Calculated properties

Zr3CoNi2Al3, (10-10)-oriented film, around 12 Å in thickness, indices relative to the ordered structure's axes / r2SCAN / DOS within ~0.2 eV of E_F: 0.726 states/eV per atom
Cd7HgSe8 (P3m1, trigonal), neutral missing cadmium atom (site 3 of 7), 48-atom supercell, referenced to the pure elements / PET-OMat-S (machine-learned potential) / formation energy: 2.91 eV
Mo3VS5Se3 (Pm, monoclinic) / r2SCAN / DOS within ~0.4 eV of E_F: 0.319 states/eV per atom
SrAuZn2Sn (I4mm, tetragonal), germanium atom occupying a tin lattice site, 11.1% Ge substitution / r2SCAN / unit-cell edge length a: 4.468 Å / c-axis length: 11.23 Å / ⟨d_NN⟩ (dopant site, 5-fold coordination): 2.574 Å / per-atom volume change ΔV/V_0: -1.057 %
ullmannite-type IrSbSe (P213) / HSE06 / calculated VBM–CBM gap: 1.94 eV
TlCrVI6 (P312, trigonal), (11-20) facet, 10.6 Å thick / LDA (remark: doubtful: it includes the strain energy of another functional's geometry) / surface energy γ: 0.32 J/m2
fluorite-type PtSn2, gold atom occupying a platinum lattice site, 1-in-8 replacement / LDA / DOS within ~0.4 eV of E_F: 0.383 states/eV per atom
Ag3Te (P6_3/mmc, hexagonal), (0001) facet, 4.7 Å thick / PBEsol / ionization energy: 4.12 eV
GaSn2Bi (I-42d, tetragonal), (110) facet, 4.5 Å thick / r2SCAN / DOS within ~0.2 eV of E_F: 0.359 states/eV per atom
MnCoNi2 (I4/mmm, tetragonal), (100) facet, 6.9 Å thick / LDA / work function φ: 4.53 eV
InGa2AlO6 (R-3, rhombohedral), (11-20) facet, 5.2 Å thick / LDA / ionization energy: 7.40 eV
PdFeTe2 (P-3m1, trigonal), (10-10) facet, 10.3 Å thick / r2SCAN / calculated VBM–CBM gap: 0.00 eV